Computed values

Calculations on CsPbBrCl<sub>2</sub> perovskite (No. 123) with PBEsol yield an elastic stiffness coefficient c<sub>13</sub> of 6.97 GPa, an elastic stiffness coefficient c<sub>33</sub> of 54.54 GPa, an elastic stiffness coefficient c<sub>44</sub> of 4.10 GPa, a ν (Hill average) of 0.322, an aggregate compressional wave velocity V<sub>P</sub> of 2.896 km s⁻¹ and an aggregate shear-wave velocity V<sub>S</sub> of 1.484 km s⁻¹.

With LDA, we obtain for Pb<sub>2</sub>CGe (No. 156) an elastic stiffness coefficient c<sub>13</sub> of 39.94 GPa, an elastic stiffness coefficient c<sub>33</sub> of 131.7 GPa, an elastic stiffness coefficient c<sub>44</sub> of 27.34 GPa, a ν (Hill average) of 0.309, an aggregate compressional wave velocity V<sub>P</sub> of 3.385 km s⁻¹ and an aggregate shear-wave velocity V<sub>S</sub> of 1.780 km s⁻¹.

With PBE, we obtain for lead titanium zirconium oxide (Pb<sub>2</sub>TiZrO<sub>6</sub>) (No. 123) an elastic stiffness coefficient c<sub>13</sub> of 100.9 GPa, an elastic stiffness coefficient c<sub>33</sub> of 281.3 GPa and an elastic stiffness coefficient c<sub>44</sub> of 76.98 GPa.

With PBEsol, we obtain for AgCu3O2 (R-3m) an elastic stiffness coefficient c<sub>13</sub> of 84.84 GPa, an elastic stiffness coefficient c<sub>33</sub> of 109.1 GPa, an elastic stiffness coefficient c<sub>44</sub> of 6.13 GPa, a ν (Hill average) of 0.443, an aggregate compressional wave velocity V<sub>P</sub> of 3.942 km s⁻¹ and an aggregate shear-wave velocity V<sub>S</sub> of 1.264 km s⁻¹.

Calculations on indium aluminum gallium phosphide (In<sub>3</sub>AlGa<sub>2</sub>P<sub>6</sub>) (No. 157) with r²SCAN yield an elastic stiffness coefficient c<sub>13</sub> of 37.56 GPa, an elastic stiffness coefficient c<sub>33</sub> of 166.1 GPa, an elastic stiffness coefficient c<sub>44</sub> of 34.52 GPa, a ν (Hill average) of 0.268, a Vickers hardness (empirical model) of 6.307 GPa and an aggregate compressional wave velocity V<sub>P</sub> of 5.604 km s⁻¹.

Calculations on magnesium zinc selenide (Mg<sub>5</sub>ZnSe<sub>6</sub>) (No. 146) with PBE yield an elastic stiffness coefficient c<sub>13</sub> of 31.80 GPa, an elastic stiffness coefficient c<sub>33</sub> of 73.78 GPa and an elastic stiffness coefficient c<sub>44</sub> of 15.40 GPa.

Calculations on magnesium zinc selenide (MgZnSe<sub>2</sub>) (No. 160) with LDA yield an elastic stiffness coefficient c<sub>13</sub> of 39.38 GPa, an elastic stiffness coefficient c<sub>33</sub> of 104.3 GPa and an elastic stiffness coefficient c<sub>44</sub> of 16.61 GPa.

Calculations on the Ta-Al compound TaAl (No. 166) with PBE yield an elastic stiffness coefficient c<sub>13</sub> of 67.50 GPa, an elastic stiffness coefficient c<sub>33</sub> of 304.6 GPa and an elastic stiffness coefficient c<sub>44</sub> of 30.52 GPa.